Calculated properties

Calculations on the (11-2) facet of AlHfF7 (P21/c) with r2SCAN meta-GGA yield a VBM depth below vacuum of 9.32 eV.
Calculations on Ni on Cu's site in Li5CuS3 (C2/c) with the study of a defect (r2SCAN, along one configuration coordinate) yield a room-temperature linewidth of the acceptor emission band of 0.39 eV and a HR factor of the defect of 8.4.
Calculations on BaPtSn (P213) with r2SCAN meta-GGA yield a calculated band gap E_g of 0.00 eV.
Calculations on (NH4)2Cd(NH3)2(C2O4)Cl2 (P-1) with HSE06 hybrid DFT yield a calculated band gap E_g of 4.99 eV.